## the aqueous cleavage of the Si-N bond of Si(NH2)3-NH2 (a cluster model of silicon nitride) by OH⁻, no further explicit waters, etchant at 1 mol/L, associative path
ωB97M-V/C-PCM//B3LYP-D4 results
remark: this method missed its lab check; the change with temperature is unreliable; with so few waters the barrier may be far off; ωB97M-V's Si-N barriers are far below those from measured etch rates
log10 of the Eyring rate per bond in s⁻¹ (80 °C, 1 mol/L of etchant): 5.0

## the aqueous oxidation of the Ge-Ge bond of GeH2(GeH3)-GeH3 (a cluster model of germanium) by peracetic acid, 3 further explicit waters, etchant at 1 mol/L, one-step oxidation
LC-ωPBE-D3(BJ)/SMD//B3LYP-D4 results
remark: this method missed its lab check; the change with temperature is unreliable; ωB97M-V's barriers for Ge and SiGe are far above those from measured etch rates
log10 of the Eyring rate per bond in s⁻¹ (80 °C, 1 mol/L of etchant): -14.0

## Si(SiH3)3-H + HO2⁻ reaction (aqueous Si-H oxidation, cluster model of Si), no extra waters treated explicitly, 1 molar etchant, oxidation in multiple steps
LC-ωPBE-D3(BJ)/SMD//B3LYP-D4 results
remark: this method missed its lab check; the change with temperature is unreliable; B3LYP-D4 and ωB97M-V disagree, so the saddle may be misplaced; with so few waters the barrier may be far off
log10 of the Eyring rate per bond in s⁻¹ (80 °C, 1 mol/L of etchant): -2.1

## aqueous oxidation of the Ge-H bond of GeH2(SiH3)-H (a SiGe cluster model) by H2O2 with NH3, 3 extra explicit H2O, preassociated etchant at 1 mol/L, concerted oxidation
ωB97M-V/C-PCM//B3LYP-D4 results
remark: this method missed its lab check; the change with temperature is unreliable; B3LYP-D4 and ωB97M-V disagree, so the saddle may be misplaced; probably too high, as this functional overestimates saddles with a long O-O bond; ωB97M-V's barriers for Ge and SiGe are far above those from measured etch rates
log10 of the Eyring rate per bond in s⁻¹ (80 °C, 1 mol/L of preassociated etchant): -13.7

## Si-O hydrolysis step in acidic wet etching of SiO2 (modeled by the Si(OSiH3)(OH)2-OSiH3 cluster) with aqueous H3O⁺, 1 further explicit water, etchant at 1 mol/L, associative path
PBE0-D3(BJ)/SMD//B3LYP-D4 results
remark: this method missed its lab check; the change with temperature is unreliable; with so few waters the barrier may be far off
log10 of the Eyring rate per bond in s⁻¹ (80 °C, 1 mol/L of etchant): -0.6
log10 of the Eyring rate per bond in s⁻¹ (160 °C, 1 mol/L of etchant): 0.3

## SiF3-SiF3 + HF reaction in water (Si–Si cleavage, cluster model of Si), associative pathway, 3 additional explicit waters, etchant concentration 1 mol/L
PBE0-D3(BJ)/SMD//B3LYP-D4 results
remark: this method missed its lab check; the change with temperature is unreliable; rough, as its top isn't a saddle
log10 of the Eyring rate per bond in s⁻¹ (80 °C, 1 mol/L of etchant): 1.9

## the aqueous cleavage of the Ge-Ge bond of Ge(GeH3)(OH)F-GeH3 (a cluster model of germanium) by HF2⁻, 3 further explicit waters, etchant at 1 mol/L, associative path
PBE0-D3(BJ)/SMD//B3LYP-D4 results
remark: this method missed its lab check; the change with temperature is unreliable; ωB97M-V's barriers for Ge and SiGe are far above those from measured etch rates
log10 of the Eyring rate per bond in s⁻¹ (80 °C, 1 mol/L of etchant): -7.3

## the aqueous cleavage of the Si-N bond of Si(OSi(OH)3)(OH)2-NHSiH3 (a cluster model of nitride with silica on it) by H3PO4 with H3O⁺, 3 further explicit waters, etchant at 1 mol/L, its parts already together, associative path
r²SCAN-D4/SMD//B3LYP-D4 results
remark: this method missed its lab check; the change with temperature is unreliable; ωB97M-V's Si-N barriers are far below those from measured etch rates
log10 of the Eyring rate per bond in s⁻¹ (80 °C, 1 mol/L of preassociated etchant): 7.9
log10 of the Eyring rate per bond in s⁻¹ (160 °C, 1 mol/L of preassociated etchant): 6.4

## aqueous reaction in which the HO2⁻ anion oxidizes the germanium–silicon bond of the SiGe model cluster Ge(GeH3)(SiH3)(OH)-SiH3, 1 M etchant, +3 explicit H2O, multi-step oxidation
ωB97M-V/C-PCM//B3LYP-D4 results
remark: this method missed its lab check; the change with temperature is unreliable; ωB97M-V's barriers for Ge and SiGe are far above those from measured etch rates
log10 of the Eyring rate per bond in s⁻¹ (80 °C, 1 mol/L of etchant): 5.8

## Al-N bond breaking by H3PO4(aq) in AlN modeled as an Al(OH)2(H2O)-NH2 cluster, explicit solvation by 3 further H2O, 1 mol dm⁻³ etchant, mechanism in which the metal first coordinates the new ligand
ωB97M-V/C-PCM//B3LYP-D4 results
remark: this method missed its lab check; the change with temperature is unreliable; the metal has fewer neighbors than in many solids, so may react far more easily than its film; the metal may hold too few waters; ωB97M-V's barriers on metals are below measured ones
log10 of the Eyring rate per bond in s⁻¹ (80 °C, 1 mol/L of etchant): 8.6
log10 of the Eyring rate per bond in s⁻¹ (160 °C, 1 mol/L of etchant): 7.9

## aqueous cleavage of the Si-H bond of SiH(NH2)2-H (a cluster model of hydrogen-rich nitride or polysilazane) by HF, associative pathway, 3 additional explicit waters, etchant concentration 1 mol/L
DLPNO-CCSD(T)/CBS//B3LYP-D4 plus ωB97M-V/SMD solvation results
remark: this method missed its lab check; the change with temperature is unreliable; probably overstates the barrier, as another protonated group would leave first
log10 of the Eyring rate per bond in s⁻¹ (80 °C, 1 mol/L of etchant): -0.5

## oxidation of the Ga–P bond in the GaP cluster model Ga(OH)2(H2O)-PH2 by H2O2 in aqueous solution, 1 M etchant, +6 explicit H2O, multi-step oxidation
ωB97M-V/C-PCM//B3LYP-D4 results
remark: this method missed its lab check; the change with temperature is unreliable; probably too high, as this functional overestimates saddles with a long O-O bond; the metal has fewer neighbors than in many solids, so may react far more easily than its film; the metal may hold too few waters; ωB97M-V's barriers on metals are below measured ones
log10 of the Eyring rate per bond in s⁻¹ (80 °C, 1 mol/L of etchant): -1.2

## Si-O bond breaking by H3PO4(aq) in SiO2 modeled as a Si(OSiH3)F2-OSiH3 cluster, associative pathway, 4 additional explicit waters, etchant concentration 1 mol/L
ωB97M-V/C-PCM//B3LYP-D4 results
remark: this method missed its lab check; the change with temperature is unreliable
log10 of the Eyring rate per bond in s⁻¹ (80 °C, 1 mol/L of etchant): 2.1
log10 of the Eyring rate per bond in s⁻¹ (160 °C, 1 mol/L of etchant): 2.1

## breaking of the Sn-O bond in a cluster model of SnO2, Sn(OH)F2-OSn(OH)3, on reaction with HF2⁻ in the aqueous phase, explicit solvation by 3 further H2O, 1 mol dm⁻³ etchant, mechanism in which the metal first coordinates the new ligand
PBE0-D3(BJ)/SMD//B3LYP-D4 results
remark: this method missed its lab check; the change with temperature is unreliable; the metal has fewer neighbors than in many solids, so may react far more easily than its film; the metal may hold too few waters; ωB97M-V's barriers on metals are below measured ones; forms with a further bridge, which can be much lower, were left out
log10 of the Eyring rate per bond in s⁻¹ (80 °C, 1 mol/L of etchant): 0.1

## F⁻-induced scission of the Hf–O bond of Hf(OSiH3)2(OH)-OSiH3 (a model cluster for Hf silicate) in water, explicit solvation by 3 further H2O, 1 mol dm⁻³ etchant, mechanism in which the metal first coordinates the new ligand
PBE0-D3(BJ)/SMD//B3LYP-D4 results
remark: this method missed its lab check; the change with temperature is unreliable; the metal has fewer neighbors than in many solids, so may react far more easily than its film; the metal may hold too few waters; ωB97M-V's barriers on metals are below measured ones; forms with a further bridge, which can be much lower, were left out
log10 of the Eyring rate per bond in s⁻¹ (80 °C, 1 mol/L of etchant): 4.1

## aqueous oxidation of the Si-B bond of SiH2(OH)-BH3⁻ (a cluster model of boron-doped silicon) by H2O2 with HCl, 3 extra explicit H2O, preassociated etchant at 1 mol/L, concerted oxidation
ωB97M-V/C-PCM//B3LYP-D4 results
remark: this method missed its lab check; the change with temperature is unreliable; another of the molecules may react from a side branch more easily; a lower path may exist
log10 of the Eyring rate per bond in s⁻¹ (80 °C, 1 mol/L of preassociated etchant): -5.9